DFT results

[DFT-r2SCAN] orthorhombic BiSbCl6 (space group Pmn2_1): ΔHf = -1.08 eV atom⁻¹
[DFT-r2SCAN] cubic MnRhTe (space group F-43m): cell volume per atom = 19.3 Å³/atom
[DFT-r2SCAN] CaNd3Te4 (space group I4/mmm): polarization contrast in reflectance at 555 nm = 0 points
[r²SCAN+rVV10] tetragonal Rb16PdGe7Cl46 (211) surface (space group I4/mmm): specific surface energy = 0.29 J m-2
[DFT-PBEsol] hexagonal TiTa3N4 (40-41) surface (space group P-6m2): specific surface energy = 2.90 J m-2
[r²SCAN+rVV10] Ga4As2S3 (space group Cmc21): cell volume per atom = 22.5 Å³/atom
[DFT-r2SCAN] hexagonal Al3Si9O3N13 (space group P6_3/m), temperature: 300, grain: 20: largest eigenvalue of κ_lat (r2SCAN, phonon BTE, T = 300 K) = 137.85 W/mK, isotropic average of the lattice thermal conductivity tensor at room temperature without isotopic disorder (phonon Boltzmann equation, r2SCAN meta-GGA) = 68.79 W/mK, four-phonon contribution to the total scattering rate of heat-carrying phonons at room temperature (BTE, r2SCAN) = 2.4 %, phonon mean free path at 50% cumulative lattice thermal conductivity at room temperature (BTE, r2SCAN) = 86.5 nm, κph,a (300 K, r2SCAN BTE) = 32.06 W/mK, b-axis κl at room temperature obtained by solving the BTE with the r²SCAN functional = 32.06 W/mK
[r²SCAN+rVV10] tetragonal Mg3As2 (space group I4_1/acd): volumetric mass density = 3.15 g/cc, formation energy ΔEcp relative to the most competing phases = 16 meV per atom, energy of cohesion = 3.08 eV atom⁻¹ [experiment: Mg3As2 (Mn2O3 type, Ia-3): density 3.148 g/cm³]
[DFT-r2SCAN] Sc2Rh4O9 (space group P-3c1): calculated min. direct gap = 1.25 eV, bandgap calculated with spin–orbit coupling (SOC) = 1.16 eV
[DFT-HSE06] triclinic KMo2O4 (space group P-1): calculated min. direct gap = 1.45 eV, volumetric mass density = 5.06 g/cc, formation energy ΔEcp relative to the most competing phases = 23 meV per atom
[Boltzmann equation in r²SCAN] monoclinic Sm3O3(PO4) (space group C2/m), temperature: 300: r2SCAN average phonon linewidth-to-frequency ratio at room temperature = 1.8 %, ratio of coherence conductivity κc to total lattice thermal conductivity κL at room temperature (BTE with the r2SCAN functional) = 21.35 %
[DFT-r2SCAN] monoclinic Be5Al6O14 (space group P2_1): volumetric mass density = 3.53 g/cc, energy of cohesion = 6.31 eV atom⁻¹
[r²SCAN+U] Co2Pt3O8 (space group P4332): ΔHf = -0.84 eV atom⁻¹
[r²SCAN+rVV10] orthorhombic CsBaP (space group Pbcn): volumetric mass density = 4.40 g/cc, formation energy ΔEcp relative to the most competing phases = 34 meV per atom, energy of cohesion = 3.07 eV atom⁻¹
[DFT-PBEsol] Zr2CN (space group Fd-3m), (100) surface: specific surface energy = 1.68 J m-2
[SCAN] cubic LiRuO2 (space group Fd-3m): magnetization M = 0.25 μ_B/atom